Computed values

amorphous multicomponent oxide with In, Ga and Zn cations in a mole ratio of 1:3:2, Ga atom (bonded to 4 O; 2.82 Å from the defect) at interstitial H (charge +1; as a hydroxyl; nearest metals Zn at 2.4 Å, In at 2.5 Å, Zn at 2.6 Å, Ga at 2.8 Å and Zn at 3.5 Å) by HSE06 on r2SCAN geometries (remark: such values missed their lab check; a learned potential made the glass) → quadrupole coupling C_Q of ⁷¹Ga 15.1 MHz
amorphous multicomponent oxide with In, Ga and Zn cations in a mole ratio of 1:4:1, Ga atom (bonded to 4 O; 3.41 Å from the defect) at interstitial H (charge +1; as a hydroxyl; nearest metals Ga at 2.3 Å, Ga at 2.6 Å, In at 2.7 Å, Zn at 3.0 Å and Ga at 3.2 Å) by r2SCAN (remark: such values missed their lab check; a learned potential made the glass) → quadrupole coupling C_Q of ⁷¹Ga -14.8 MHz, field-gradient asymmetry η 0.27
amorphous Ga$_{2}$O$_{3}$, Ga atom (bonded to 5 O; 3.74 Å from the defect) at interstitial H (charge -1; as a hydroxyl; nearest metals Ga at 2.4 Å, Ga at 2.6 Å, Ga at 3.0 Å, Ga at 3.4 Å and Ga at 3.4 Å) by r2SCAN (remark: such values missed their lab check; a learned potential made the glass; metals trap two of the electrons; includes a lasting rearrangement of the glass) → quadrupole coupling C_Q of ⁷¹Ga -22.7 MHz, field-gradient asymmetry η 0.19
indium gallium oxide (amorphous, 1 In per 2 Ga), Ga atom (bonded to 4 O at 1.81 to 1.89 Å), defect-free, melt-quenched sample 7 by LAK on r2SCAN geometries (remark: such values missed their lab check; a learned potential made the glass) → quadrupole coupling C_Q of ⁷¹Ga 20.5 MHz